DFT results

[PET-MAD-S 1.6 (machine-learned potential)] orthorhombic ordered Sn0.25Ge0.75O2 [Pmmm], biaxially strained by -3% in the (001) plane: E_strain = 40.83 meV atom⁻¹, mean in-plane normal stress in the tension-positive convention = -23.29 GPa